{"formula": "rhombohedral Hf2 Rh1 V3", "sg": "#166", "xc": "HSE06", "formation energy per atom [eV per atom]": -0.41}
{"formula": "rhombohedral Nb1 O4 Zr1", "sg": "#166", "xc": "LDA", "formation energy per atom [eV per atom]": -3.45}
{"formula": "CrAu2", "sg": "I4/mmm", "xc": "PBEsol", "formation energy per atom [eV per atom]": 0.11}
{"formula": "half-Heusler ZrPdPb", "xc": "RPA@r²SCAN", "formation energy per atom [eV per atom]": -0.62}
{"formula": "Na2FeH4", "sg": "I4/mmm", "xc": "optB86b-vdW", "formation energy per atom [eV per atom]": -0.12}
{"formula": "U2RhIn8", "sg": "P4/mmm", "xc": "r2SCAN", "remark": "not the ground state; doubtful: it includes the strain energy of another functional's geometry", "formation energy per atom [eV per atom]": -0.35}
{"formula": "ZrTa2Mo2C5", "sg": "C2/m", "xc": "WC", "remark": "doubtful: it includes the strain energy of another functional's geometry", "formation energy per atom [eV per atom]": -0.51}
{"formula": "monoclinic ordered CaMgSi0.5Ge0.5", "sg": "#8", "xc": "MACE-MPA-0 (machine-learned potential)", "formation energy per atom [eV per atom]": -0.51}
{"formula": "tetragonal Ge1 Ni2 Pd2 Ti1", "sg": "#99", "xc": "r2SCAN", "formation energy per atom [eV per atom]": -0.36}
{"formula": "rhombohedral Cd4 Pb1 S3 Se2", "sg": "#160", "xc": "PBEsol", "formation energy per atom [eV per atom]": -0.52}
{"formula": "Cu4Ga", "sg": "I4/m", "xc": "N12", "remark": "doubtful: it includes the strain energy of another functional's geometry", "formation energy per atom [eV per atom]": -0.13}
{"formula": "trigonal Au3 Co3 In5 Pd1", "sg": "#156", "xc": "PBEsol", "formation energy per atom [eV per atom]": 0.02}
{"formula": "C5FeO5", "sg": "C2/c", "xc": "r²SCAN+rVV10", "formation energy per atom [eV per atom]": -0.73}
{"formula": "cubic Cu1 Ga1 In1 Pt1", "sg": "#216", "xc": "HSE06", "formation energy per atom [eV per atom]": -0.34}
{"formula": "Hf5Fe4Cu", "sg": "P4/mmm", "xc": "PET-OMat-S (machine-learned potential)", "formation energy per atom [eV per atom]": -0.29}
{"formula": "Ba2RhZnSe6", "sg": "Fm-3m", "xc": "HSE06", "remark": "doubtful: it includes the strain energy of another functional's geometry", "formation energy per atom [eV per atom]": -0.88}
{"formula": "cubic Al1 Pd3", "sg": "#221", "xc": "BLYP", "remark": "doubtful: it includes the strain energy of another functional's geometry", "formation energy per atom [eV per atom]": -0.56}
{"formula": "Ni6N", "sg": "P-31m", "xc": "TM", "remark": "doubtful: it includes the strain energy of another functional's geometry", "formation energy per atom [eV per atom]": 0.05}
{"formula": "K2CdGeSe3S", "sg": "Cmc21", "xc": "PET-OMat-S (machine-learned potential)", "formation energy per atom [eV per atom]": -0.82}
{"formula": "trigonal Ag1 Al5 Cu1 Rh1", "sg": "#156", "xc": "LDA", "remark": "doubtful: it includes the strain energy of another functional's geometry", "formation energy per atom [eV per atom]": -0.31}
{"formula": "tetragonal Hf1 Ni1 Rh1 Zn1", "sg": "#119", "xc": "RPA@r²SCAN", "formation energy per atom [eV per atom]": -0.61}
{"formula": "InGaAlTe4", "sg": "P-4", "case": "P-4 order with 67% unlike pairs", "xc": "HSE06", "remark": "doubtful: it includes the strain energy of another functional's geometry", "formation energy per atom [eV per atom]": -0.38}
{"formula": "CdHgSSe", "sg": "P3m1", "xc": "PET-OMat-S (machine-learned potential)", "formation energy per atom [eV per atom]": -0.38}
{"formula": "orthorhombic Sn1 Te4 Zr1", "sg": "#44", "xc": "r2SCAN", "remark": "doubtful: it includes the strain energy of another functional's geometry", "formation energy per atom [eV per atom]": -0.60}